Simulation summary

An As dopant on an O site in IrO₂ (space group P4₂/mnm) (1 in 16) was studied in HSE06, where its density of electronic states g(E) within roughly 0.4 eV on either side of the Fermi level equals 0.317 states/eV per atom.

Within r2SCAN, a Mo dopant on a Nb site (12-fold site) in Nb₃Be₂ (space group P4/mbm) (1 in 18) is found to have a density of electronic states g(E) within roughly 0.4 eV on either side of the Fermi level of 0.840 states/eV per atom.

Within BEEF-vdW, a Cu dopant on a Zn site (10-fold site) in Zn₈Ni₄La (space group C2/m) (1 in 16) is found to have a density of electronic states g(E) within roughly 0.4 eV on either side of the Fermi level of 0.573 states/eV per atom.

Within HSE12s, a neutral Pt vacancy defect (site 2 of 4) in Pt₈La₃Ca (space group R3m) (48-atom cell) is found to have a density of electronic states g(E) within roughly 0.4 eV on either side of the Fermi level of 0.423 states/eV per atom.